Relaxed structures from a DFT study of a Ti vacancy in a stack of amorphous Ta2O5 between TiN(001) electrodes with 5.2 more O per nm²

They can include metastable forms and reference structures, such as a clean host or a free molecule. Learned potentials proposed many of the starting structures, and made any amorphous part.

A periodic cell (N65O112Ta40Ti64), relaxed in r2SCAN:
281
Lattice="10.79 0 0 0 10.79 0 -1.1909 1.031 29.9205" pbc="T T T"
Ti 9.661 1.344 0.045
Ti 10.456 7.903 0.027
Ti 7.145 2.907 0.102
Ti 0.616 3.778 0.107
Ti 6.372 7.133 0.107
Ti 1.347 10.438 0.121
N 2.628 4.21 0.225
N 8.422 7.506 0.236
N 7.578 0.864 0.299
N 0.986 1.72 0.298
N 5.076 2.522 0.267
N 9.243 3.337 0.308
N 6.783 5.004 0.279
N 0.111 5.876 0.258
N 4.238 6.722 0.257
N 1.816 8.377 0.285
N 5.954 9.212 0.271
N 10.08 10.008 0.294
N 3.432 0.086 0.382
Ti 5.521 0.473 0.394
N 5.521 0.471 2.338
N 9.676 1.298 2.329
N 7.17 2.952 2.308
N 0.546 3.798 2.302
Ti 2.63 4.206 2.328
N 4.687 4.629 2.318
Ti 6.769 5.035 2.313
N 8.834 5.445 2.326
Ti 0.124 5.87 2.329
N 2.198 6.28 2.319
Ti 4.251 6.685 2.292
N 6.345 7.098 2.285
Ti 8.428 7.503 2.324
N 10.502 7.932 2.302
Ti 1.8 8.339 2.314
N 3.862 8.768 2.331
Ti 5.939 9.143 2.349
N 8.007 9.59 2.323
Ti 10.091 10.005 2.349
N 1.361 10.422 2.313
Ti 7.639 0.88 2.388
Ti 0.963 1.725 2.367
N 3.03 2.14 2.382
Ti 5.068 2.59 2.375
Ti 9.245 3.384 2.357
Ti 3.399 10.851 2.393
Ti 5.527 0.45 4.431
N 2.62 4.215 4.439
N 0.111 5.865 4.438
Ti 6.341 7.108 4.414
Ti 3.885 8.748 4.443
Ti 1.387 10.412 4.449
N 7.597 0.878 4.494
Ti 9.661 1.286 4.468
N 0.954 1.71 4.458
Ti 3.041 2.15 4.519
N 5.107 2.552 4.481
Ti 7.165 2.968 4.456
N 9.248 3.375 4.465
Ti 0.535 3.801 4.456
Ti 4.696 4.64 4.475
N 6.759 5.033 4.479
Ti 8.819 5.455 4.455
Ti 2.203 6.285 4.5
N 4.277 6.695 4.486
N 8.414 7.518 4.461
Ti 10.477 7.933 4.465
N 1.789 8.35 4.457
N 5.936 9.174 4.474
Ti 7.999 9.578 4.456
N 10.08 10.009 4.463
N 3.449 10.839 4.502
Ti 0.91 1.689 6.537
Ti 2.628 4.236 6.543
Ti 0.044 5.862 6.528
N 3.879 8.76 6.539
N 5.524 0.479 6.581
Ti 7.625 0.866 6.628
N 9.667 1.293 6.624
N 3.028 2.138 6.614
Ti 5.172 2.55 6.599
N 7.186 2.949 6.614
Ti 9.213 3.369 6.57
N 0.521 3.79 6.574
N 4.699 4.626 6.628
N 8.809 5.455 6.596
N 2.191 6.281 6.607
N 6.338 7.109 6.551
N 10.482 7.939 6.559
Ti 1.845 8.371 6.639
N 8.017 9.59 6.589
Ti 10.093 10.016 6.567
N 1.381 10.419 6.591
Ti 3.468 10.775 6.625
Ti 6.76 5.065 6.742
Ti 4.347 6.739 6.738
Ti 8.336 7.514 6.652
Ti 5.916 9.167 6.753
N 1.641 8.302 8.545
N 0.971 1.692 8.608
Ti 2.957 2.175 8.589
N 9.263 3.381 8.629
N 2.592 4.183 8.583
N 0.051 5.857 8.626
Ti 2.097 6.202 8.643
N 8.515 7.543 8.594
N 6.07 9.407 8.579
N 10.112 10.039 8.649
N 3.429 11.002 8.62
N 7.653 0.886 8.689
N 5.109 2.531 8.662
N 6.787 4.869 8.678
N 4.151 6.507 8.744
Ti -0.275 7.987 8.733
Ti 0.469 3.804 8.774
Ti 5.43 0.443 8.947
Ti 1.449 10.386 8.907
Ti 9.769 1.244 8.955
Ti 7.327 2.944 8.963
Ti 4.714 4.53 8.987
Ti 7.924 9.533 8.967
Ti 8.774 5.62 9.113
O 3.559 8.874 10.413
O 0.614 3.758 10.572
Ti 4.125 7.229 10.552
O -0.295 8.002 10.596
O 2.292 6.129 10.676
O 1.62 10.488 10.683
O 5.235 11.013 10.722
O 10.027 1.469 10.802
O 7.58 3.115 10.778
O 4.374 4.38 10.79
O 7.735 9.386 10.785
O 8.949 5.885 10.911
O 5.782 7.487 11.146
O 3.21 1.762 11.251
Ta 3.45 10.521 11.392
Ta 0.181 2.574 11.996
Ta 9.806 7.26 12.096
Ta 3.967 3.151 12.33
Ta 6.678 8.837 12.264
O 5.767 2.769 12.489
Ta 2.173 5.707 12.465
Ta 7.555 3.51 12.615
O 9.569 3.513 12.727
O 1.968 3.756 12.654
O 3.182 7.297 12.73
O 4.718 9.549 12.673
O 0.395 6.144 12.901
O 8.145 7.772 12.903
O -0.147 8.811 12.983
O 0.803 1.171 13.155
O 6.899 5.172 13.198
O 2.527 10.064 13.167
O 7.022 10.447 13.268
O 4.03 4.995 13.352
O 5.667 7.683 13.807
Ta 0.614 10.19 13.937
O 3.82 2.094 14.038
O 7.751 2.313 14.067
Ta 3.73 8.634 14.147
O 9.525 10.835 14.136
Ta 5.586 5.851 14.502
Ta 7.849 0.533 14.726
O 1.745 8.421 14.821
O 5.617 4.015 15.37
O 4.092 6.877 15.425
O 4.248 9.803 15.525
O 6.005 1.086 15.742
Ta 4.569 2.482 15.676
O 7.022 6.319 15.802
O 9.688 7.937 15.768
O 7.234 9.717 15.797
O 0.54 10.377 15.87
O 3.075 3.554 16.187
O 0.94 5.827 16.209
Ta 0.796 7.664 16.422
O 8.884 1.067 16.516
Ta 7.945 8.087 16.502
O 0.585 2.671 16.587
Ta 0.096 1.003 17.122
Ta 5.38 10.335 17.068
O 5.716 8.401 17.198
O 4.163 1.36 17.341
Ta 1.73 4.302 17.29
O 2.49 8.052 17.286
O 7.618 3.318 17.484
O 5.284 5.475 17.521
Ta 4.089 7.023 17.521
Ta 7.083 5.128 17.73
O 8.363 6.558 17.861
O 2.846 5.603 18.007
O 8.52 9 18.004
O 0.089 7.775 18.226
O 6.733 11.168 18.229
O 1.565 11.257 18.188
Ta 8.084 1.658 18.321
O 4.11 10.098 18.615
O 2.474 2.978 18.74
O 0.414 4.387 18.744
O 9.891 1.21 18.764
Ta 3.118 1.109 19.14
O 4.509 7.543 19.246
Ta 9.335 7.76 19.38
O 6.998 5.11 19.543
O 8.005 2.407 20.074
O 7.389 7.947 20.155
O 4.654 1.314 20.335
Ta 1.176 3.626 20.296
Ta 3.627 8.854 20.326
O 9.2 6.267 20.458
O 2.52 10.434 20.636
O 1.868 1.846 20.745
O 9.64 9.058 20.786
O 2.37 4.831 20.942
O 7.068 10.631 21.122
O -0.467 3.445 21.238
Ta 7.2 6.291 21.191
O 2.709 7.505 21.154
O 5.327 5.998 21.384
O 4.82 9.282 21.628
Ta 8.496 3.083 21.814
Ta 8.073 9.236 21.843
Ta 5.62 0.878 21.969
O 7.911 4.776 22.235
Ta 3.553 5.917 22.17
O 6.682 2.304 22.324
Ta 2.048 11.531 22.44
O 7.442 7.599 22.634
O 3.976 1.448 22.911
O 3.976 4.339 23.131
O 0.393 11.055 23.057
O 1.81 5.947 23.225
O 9.142 2.163 23.322
O 1.798 2.436 23.326
O 8.776 10.111 23.321
O 4.199 7.29 23.387
O 2.832 9.978 23.44
O 5.82 10.415 23.533
Ta 4.436 9.133 23.775
Ta 3.339 2.958 24.358
Ta 9.681 11.481 24.413
Ta 1.384 5.906 24.976
O 0.448 7.619 25.006
O 5.158 3.058 25.277
O 2.447 4.256 25.346
O -0.247 5.035 25.458
O 0.29 1.353 25.561
O 4.602 8.751 25.613
O 3.009 1.463 25.671
O 8.349 1.222 25.767
O 7.87 4.254 25.867
O 9.562 9.983 25.862
O 5.502 5.929 25.977
O 2.652 6.877 26.027
O 1.324 9.824 26.312
Ta 6.088 4.182 26.372
O 9.216 7.195 26.422
Ta -0.074 8.559 26.534
Ta 9.165 5.407 26.735
Ta 4.34 7.192 26.746
Ta 1.679 11.661 26.826
Ta 8.805 11.182 27.424
O 1.895 2.51 28.039
O 0.794 7.602 28.041
O 5.851 3.727 28.134
O 3.694 5.846 28.125
O 7.638 5.978 28.061
O 7.087 10.695 28.103
O -0.06 11.454 28.137
O 8.559 2.181 28.2
O -0.629 4.816 28.192
O 5.048 8.138 28.198
O 9.378 9.242 28.155
O 2.733 10.532 28.179
Ti 1.86 3.053 29.715
Ti 7.626 6.373 29.771
Ti 1.01 7.382 29.802
Ti 2.695 9.917 29.819
Ti 3.486 5.645 29.857
Ti 6.795 10.649 29.905
